formula  case  method  remark  result
H at the Σ7(321)[-111] symmetric tilt GB in fcc Rh  1.23 solute atoms/nm²  r2SCAN  this method missed its lab check  segregation energy from its most stable site in bulk Rh (negative if bound) (most stable site) -0.27 eV
interfacial diffusion of O along the Ti-terminated Rh(111)–TiN(111) coincidence boundary  16:13 lattice match, 13.9° rotation, strains of -0.4% and -0.4% in TiN  PBEsol  the same calculation in r2SCAN missed its lab check; an idealized interface  segregation energy from its most stable site in bulk Rh (negative if bound) -2.91 eV